Simulation summary

a Si vacancy near the interface of SiO2 on Si0.5Ge0.5(001) strained to Si, 4.9 Å into the Si0.5Ge0.5 from interface 1, at a site bonded to 2 Ge + 2 Si, Fermi level at the VBM of Si0.5Ge0.5, against Si
functional: HSE06
remark: one site in one model; not checked against measurements
formation energy (q = +1): 3.73 eV